Simulation summary

According to DFT (PBE), MgZn3Si4N8 (R-3m) has an average volume per atom of 8.7 A^3/atom.
At the TPSS level, a neutral Hf-on-Ti antisite in a sheet of HfTiS4 (36-atom cell, from the pure elements) (remark: doubtful: it includes the strain energy of another functional's geometry) shows an E_form of -0.92 eV.
At the DFT (r2SCAN) level, Se substituting for As (site 5 of 6) in In7GaAs8 (Pmm2) (1 in 16) shows an a-axis lattice constant of 4.329 Å, a unit-cell parameter b of 8.570 Å, a lattice parameter c of 12.12 Å, an average distance from the dopant site to its 4 nearest neighbors of 2.697 Å and a relative change in mean atomic volume of 1.261 %.
According to rev-vdW-DF2, a sheet of orthorhombic GeS (Pnma) (2 layers) has a cleavage energy of 0.52 J/m².
According to DFT (PBE), the BaNi2As2 (001) surface (C2/m) (7.9 Å thick layer) has a vacuum work function of 4.03 eV.
At the HSE06@PBE level, a neutral Hf-on-Zr antisite in HZO (HfZrO4) (P-4m2) (periodic cell with 24 atoms) shows a theoretical maximum bandgap in the neighbourhood of the Fermi energy of 6.364 eV and a theoretical energy of the lowest unoccupied state relative to the highest occupied state of 6.364 eV.
According to DFT (PBE), Si substituting for Ga in GaBP2 (R3m) (under +1% of biaxial strain in the (0001) plane ({111} on the underlying cubic axes), 1 in 7) has an a-axis lattice constant of 3.581 Å, a lattice parameter c of 17.62 Å, an average distance from the dopant site to its 4 nearest neighbors of 2.246 Å and a relative change in mean atomic volume of -0.311 %.
According to PET-MAD-S 1.6 (machine-learned potential), Li3AgPd2H4 (Amm2) has an aggregate shear-wave velocity V_S of 2.116 km s⁻¹ and a Debye temperature from elastic constants of 323.6 K.
At the DFT (PBEsol) level, a (110)-oriented slab of cesium chloride (CsCl) (thickness of about 14 Å, with substitution of the outermost Cl by I) shows a theoretical minimum direct energy gap of 3.306 eV.
According to rev-vdW-DF2, a 2D form of TiSnS4 (P2/m) (1L) has a cleavage energy of 0.40 J/m².
According to DFT (PBEsol), the (11-20) surface of w-BN (P63mc) (6.4 Å film) has an ionization potential (IP) of 6.54 eV.
According to vdW-DF-cx, a sheet of In2ClBr (Amm2) (2 layers) (remark: doubtful) has an ionization potential (IP) of 4.40 eV.